{"formula": "IrRb4O4", "sg": "C2/m, no. 12", "case": "at the lattice parameters of Cs4IrO4", "xc": "MACE-MPA-0 (machine-learned potential)", "lowest q = 0 optical phonon frequency ν_opt (minus sign if imaginary) [cm⁻¹]": 47.29}
{"formula": "Al2In5P4As3", "sg": "R3m, no. 160", "case": "biaxial ε_∥ = +1.6%, (0001) plane", "xc": "r²SCAN", "lowest q = 0 optical phonon frequency ν_opt (minus sign if imaginary) [cm⁻¹]": 30.88}
{"formula": "Nb2TiPtS8", "sg": "P3m1, no. 156", "case": "biaxial ε_∥ = +2.4%, (0001) plane", "xc": "rVV10", "lowest q = 0 optical phonon frequency ν_opt (minus sign if imaginary) [cm⁻¹]": 21.93}
{"formula": "KRbAs2F8", "sg": "C2, no. 5", "xc": "GGA-PBEsol", "lowest q = 0 optical phonon frequency ν_opt (minus sign if imaginary) [cm⁻¹]": 33.90, "direction-averaged optical dielectric constant": 2.216, "long-wavelength refractive index n_∞ averaged over polarisation directions": 1.489}
{"formula": "ScMgSi2", "sg": "P4/mmm, no. 123", "xc": "HISS", "lowest q = 0 optical phonon frequency ν_opt (minus sign if imaginary) [cm⁻¹]": 147.2}
{"formula": "CdNiCoMn", "sg": "F-43m, no. 216", "xc": "PET-OMat-S (machine-learned potential)", "lowest q = 0 optical phonon frequency ν_opt (minus sign if imaginary) [cm⁻¹]": 182.4}
{"formula": "YFrS2", "sg": "P63/mmc, no. 194", "xc": "PET-MAD-S 1.6+D3(BJ) (machine-learned potential)", "lowest q = 0 optical phonon frequency ν_opt (minus sign if imaginary) [cm⁻¹]": 32.03}
{"formula": "CuBS2", "sg": "I-42d", "xc": "GGA-PBEsol", "lowest q = 0 optical phonon frequency ν_opt (minus sign if imaginary) [cm⁻¹]": 103.1, "average lattice thermal conductivity at 300 K [W/(m K)]": 12.98, "κ_L perpendicular to c at 300 K [W/(m K)]": 12.49, "lattice thermal conductivity κ_L along c at 300 K [W/(m K)]": 13.94, "average κ_L at 300 K (isotopically pure) [W/(m K)]": 13.17}
{"formula": "ZrAg3F7", "sg": "Cm, no. 8", "xc": "r²SCAN", "lowest q = 0 optical phonon frequency ν_opt (minus sign if imaginary) [cm⁻¹]": 19.48, "direction-averaged optical dielectric constant": 2.948, "long-wavelength refractive index n_∞ averaged over polarisation directions": 1.717}
{"formula": "rock-salt CaO", "sg": "Fm-3m", "case": "+2% biaxial strain in the (110) plane", "xc": "r²SCAN", "lowest q = 0 optical phonon frequency ν_opt (minus sign if imaginary) [cm⁻¹]": 243.5}
{"formula": "FeNiCo", "sg": "Imm2, no. 44", "xc": "GGA-PBEsol", "lowest q = 0 optical phonon frequency ν_opt (minus sign if imaginary) [cm⁻¹]": 153.8}
{"formula": "Mo6Ta4TiZr", "sg": "C2/m, no. 12", "case": "under 7.5 GPa", "xc": "EAM (force field)", "lowest q = 0 optical phonon frequency ν_opt (minus sign if imaginary) [cm⁻¹]": 82.21}